Na2Be2O3 [P2_1/c, no. 14]
functional: GGA-PBEsol
shortest distance from Na to its first shell of neighbours: 2.194 Å
longest distance from Na to its first shell of neighbours: 2.311 Å

ordered NaCl0.6I0.4 [C2/m, no. 12]
functional: GGA-PBE
shortest distance from Na to its first shell of neighbours: 2.791 Å
longest distance from Na to its first shell of neighbours: 3.285 Å